Computed values

With r2SCAN meta-GGA, we obtain for rhombohedral Mg2GaSbO6 (R3) (substrate: sapphire(0001)) an in-plane strain ε at the optimal simple epitaxial match with sapphire(0001) of 7.1 %, a misfit strain for the best symmetry-preserving match to sapphire(0001) of 7.1 % and a misfit strain for the best simple symmetry-preserving match to sapphire(0001) of 7.1 %.